Calculated properties

Formula & Case & Theory & Remark & Result \\
\hline
the reaction CH3C(CH3)O* + O* → CH3C(CH2)O* + OH* on W(110) & - & optB88-vdW//rev-vdW-DF2 & not checked against measurements & Δ$_{r}$E for separately adsorbed species 0.67 eV \\
otherwise clean Ge(001)-2×1 at ε∥ = +1.5% & reaction SiH3* → SiH2* + H* (decomposition of an adsorbed fragment; the group's H moves to a surface Ge atom that is three or more bonds from its site, and its Si atom bonds to a surface Ge atom that is two bonds from its site) at the two atoms of one dimer (Ge-SiH3 and Ge-H), periodic surface cell, 2.64 nm² & rev-vdW-DF2//r2SCAN+rVV10 & not checked against measurements & reaction energy for forming the product at the most favourable site found 0.00 eV \\
HCHO* dissociation to HCO* + H* at the (100) surface of rhodium & - & rev-vdW-DF2 & not checked against measurements & Δ$_{r}$E for separately adsorbed species -0.58 eV \\
otherwise clean GaN(10$\bar{1}$0) having one magnesium atom in the nearest like top site not bonded to the site & reaction H* + H* → H2(g) (recombinative desorption) at two bonded surface atoms (Ga-H and N-H), periodic surface cell, 1.32 nm² & RPBE//r2SCAN+rVV10 & not checked against measurements & overall reaction energy, products separated 1.44 eV; energy of reaction to the adsorbed products (desorption not included) 1.48 eV; product desorption energy -0.04 eV \\
Si$_{2}$H$_{6}$* → 2 SiH$_{3}$* reaction on silicon-terminated Mo$_{3}$Si(110) carrying a 3.7 nm⁻² N(CH$_{3}$)$_{2}$ precoverage & cell cross-section 1.35 nm^2 & optB88-vdW//rev-vdW-DF2 & not checked against measurements; the layer rearranges into a higher form than its reference, and a lower one may exist; an adsorbate has partly split; an adsorbed state may be short-lived; the search may have missed a lower arrangement of the layer & Δ$_{r}$E for separately adsorbed species 0.18 eV \\
InGaZnO$_{4}$ in the amorphous state & reaction Zn-O + NH3 → Zn-NH2 + H-O of one molecule with one Zn-O bond, at a single typical bond 1.97 Å long, where the attacked zinc has 5 Zn–O bonds and the leaving oxygen has 1 O–Zn and 3 O–In bonds, the reacting one at 92°, 115° and 139° to the others & r2SCAN+rVV10 & this method missed its lab check on reaction energies; a learned potential made the glass; other bonds change too; the search is unsure in glasses with a metal; the attacked bond doesn't fully break & reaction energy ΔE referenced to the isolated molecule and the bare glass, negative if favorable 1.43 eV \\
the reaction SiH2(CH3)2* → SiH(CH3)2* + H* on Ni(111) & - & optB88-vdW//rev-vdW-DF2 & not checked against measurements & Δ$_{r}$E for separately adsorbed species -1.56 eV \\
hydroxylated Al$_{2}$O$_{3}$(0001) of the α phase, with 15.3 bridging OH groups per nm² & reaction O-H* + (O)2Zr(NMe2)2* → (O)3Zr(NMe2)* + HNMe2 (later ligand exchange; following O-H* + Zr(NMe2)4 → O-Zr(NMe2)3* + HNMe2 and then O-H* + O-Zr(NMe2)3* → (O)2Zr(NMe2)2* + HNMe2; the grafted Zr is bonded to two O and one OH of the surface), slab area 1.37 nm² per cell & HSE06-D3(BJ)//r2SCAN+rVV10 & not checked against measurements & energy of the separated products relative to the initial state 0.06 eV; energy change to the adsorbed products, before desorption -0.91 eV; gaseous product desorption energy 0.97 eV \\
GeS$_{2}$ in the amorphous state & reaction Ge-S + HCl → Ge-Cl + H-S of one molecule with one Ge-S bond, scission of a representative 2.21 Å bond, with 4 S around the attacked germanium and 2 Ge subtending 98° at the leaving sulfur & PBE0-D3(BJ) on r2SCAN+rVV10 geometries & the same calculation in r2SCAN+rVV10 missed its lab check on reaction energies; a learned potential made the glass; other bonds change too & reaction energy ΔE referenced to the isolated molecule and the bare glass, negative if favorable 0.06 eV \\
reaction Zr(CH3NCH2)(N(CH3)2)3* → Zr(N(CH3)2)3* + CH3NCH2* on Al-terminated D023-ZrAl3(110) & - & RPBE//rev-vdW-DF2 & this method puts whole depositions too far uphill & Δ$_{r}$E for separately adsorbed species 0.04 eV \\
amorphous In2O3 & reaction In-O + H2 → In-H + H-O of one molecule with one In-O bond, mean over 3 typical bonds & rev-vdW-DF2 on r2SCAN+rVV10 geometries & the same calculation in r2SCAN+rVV10 missed its lab check on reaction energies; a learned potential made the glass; the search is unsure in glasses with a metal; reducing the cations instead may be far more favourable & reaction energy ΔE referenced to the isolated molecule and the bare glass, negative if favorable 1.14 eV \\
reaction HCOOH* → HCO* + OH* on Ir(211) precovered with 1.6 (MeCp) per nm² & cell cross-section 1.82 nm^2 & r2SCAN+rVV10//rev-vdW-DF2 & not checked against measurements & Δ$_{r}$E for separately adsorbed species -0.99 eV \\
HCOOH(a) → HCOO(a) + H(a) on the Ru(0001) surface with a preadsorbed chlorine density of 5.9 atoms/nm² & cell cross-section 1.02 nm^2 & optB88-vdW//rev-vdW-DF2 & not checked against measurements & Δ$_{r}$E for separately adsorbed species -0.65 eV \\
chlorine-passivated Si$_{0.5}$Ge$_{0.5}$(100)-2×1 surface with a single Cl bonded to every dimer atom & etch step (*Si)SiCl3 + *Ge-Cl → *Si-*Ge + SiCl4(g), where the two that stay were already bonded before the step (SiCl4 leaving, with a neighbour's Cl; once the site has reacted with 2 Cl2), at the Si initially coordinated to three Cl (2.05, 2.05, 2.06 Å) and one Si (2.46 Å), cleavage of its 2.46 Å bond, 1.22 nm² surface cell & r2SCAN+rVV10 & this method missed its lab check on desorption; includes the strain of a crowded layer; may include the relief of strain in an etched pit; one random arrangement of the alloy & reaction energy (products separated) -0.92 eV \\
clean (110) surface of Ta & reaction SiH4 → SiH3* + H* (dissociative adsorption), periodic surface cell, 1.23 nm² & RPBE//r2SCAN+rVV10 & not checked against measurements; other bonds change too & E(product) − E(separated reactants) -3.07 eV \\
the reaction Si3H8* → SiH3SiHSiH3* + H* on Si-terminated tetragonal MoSi2(112) precovered with 4.0 N(CH3)2 per nm² & 1.24 nm² cell & optB88-vdW//rev-vdW-DF2 & not checked against measurements & Δ$_{r}$E for separately adsorbed species -0.07 eV \\